crystal	space group	functional	Fermi-level limit for hole doping, measured upward from the top of the valence band [eV]	upper limit of the Fermi level under n-type doping, measured down from the CBM [eV]
Ruddlesden-Popper Ba2SnO4	-	the study of doping limits (r2SCAN, against HSE06's band edges)	0.78	-0.02
Mg2GeO4	Fd-3m	the study of doping limits (r2SCAN, against HSE06's band edges)	1.38	0.12